At the r²SCAN+U level, Rb2UCl4F2 (C2/m) shows an electron occupation of the 4p subshell per rubidium atom of 6.0, a DOS-weighted average of E − E_VBM over occupied Rb 4p states of -10.13 eV, an electron occupation of the 6d subshell per uranium atom of 1.4, a DOS-weighted average of E − E_VBM over occupied U 6d states of -4.13 eV, an electron occupation of the 5f subshell per uranium atom of 2.7 and a DOS-weighted average of E − E_VBM over occupied U 5f states of -1.06 eV.
At the r²SCAN+U level, A-site-ordered perovskite TmCu3Mn4O12 shows an electron occupation of the 5d subshell per thulium atom of 1.1, an EF-referenced center of mass of the occupied Tm 5d partial DOS of -4.46 eV, an electron occupation of the 3d subshell per copper atom of 9.2, an EF-referenced center of mass of the occupied Cu 3d partial DOS of -4.34 eV, an electron occupation of the 3d subshell per manganese atom of 4.8 and an EF-referenced center of mass of the occupied Mn 3d partial DOS of -5.07 eV.
At the r²SCAN+U level, Cs2SrPu2O7 (Aem2) shows an electron occupation of the 2p subshell per oxygen atom of 4.8 and a DOS-weighted average of E − E_VBM over occupied O 2p states of -2.23 eV.
At the DFT (r2SCAN) level, Rb3Al2H9 (P63/mmc) shows an electron occupation of the 4p subshell per rubidium atom of 6.0, a DOS-weighted average of E − E_VBM over occupied Rb 4p states of -10.22 eV, an electron occupation of the 3p subshell per aluminum atom of 2.1, a DOS-weighted average of E − E_VBM over occupied Al 3p states of -2.66 eV, an electron occupation of the 1s subshell per hydrogen atom of 1.3 and a DOS-weighted average of E − E_VBM over occupied H 1s states of -1.91 eV.
According to DFT (r2SCAN), La2Rh4InGa3 (P-4m2, #115) has an electron occupation of the 5d subshell per lanthanum atom of 1.9, an EF-referenced center of mass of the occupied La 5d partial DOS of -2.69 eV, an electron occupation of the 4f subshell per lanthanum atom of 0.2, an EF-referenced center of mass of the occupied La 4f partial DOS of -1.81 eV, an electron occupation of the 4d subshell per rhodium atom of 8.4 and an EF-referenced center of mass of the occupied Rh 4d partial DOS of -2.40 eV.
According to DFT (r2SCAN), Pr2Re3Si5 (P4/mnc, #128) has an electron occupation of the 5d subshell per praseodymium atom of 2.4, an EF-referenced center of mass of the occupied Pr 5d partial DOS of -2.79 eV, an electron occupation of the 5d subshell per rhenium atom of 6.2, an EF-referenced center of mass of the occupied Re 5d partial DOS of -2.59 eV, an electron occupation of the 3p subshell per silicon atom of 2.7 and an EF-referenced center of mass of the occupied Si 3p partial DOS of -3.79 eV.
According to r²SCAN+U, CrP4O12 (C2/c, #15) has an electron occupation of the 3d subshell per chromium atom of 3.9, a DOS-weighted average of E − E_VBM over occupied Cr 3d states of -3.04 eV, an electron occupation of the 3p subshell per phosphorus atom of 1.1, a DOS-weighted average of E − E_VBM over occupied P 3p states of -6.25 eV, an electron occupation of the 2p subshell per oxygen atom of 4.9 and a DOS-weighted average of E − E_VBM over occupied O 2p states of -3.62 eV.
According to DFT (r2SCAN), Ca2RhPt3Al4 (P-4m2) has an electron occupation of the 4d subshell per rhodium atom of 8.6, an EF-referenced center of mass of the occupied Rh 4d partial DOS of -2.63 eV, an electron occupation of the 5d subshell per platinum atom of 9.2, an EF-referenced center of mass of the occupied Pt 5d partial DOS of -4.01 eV, an electron occupation of the 3p subshell per aluminum atom of 2.2 and an EF-referenced center of mass of the occupied Al 3p partial DOS of -3.47 eV.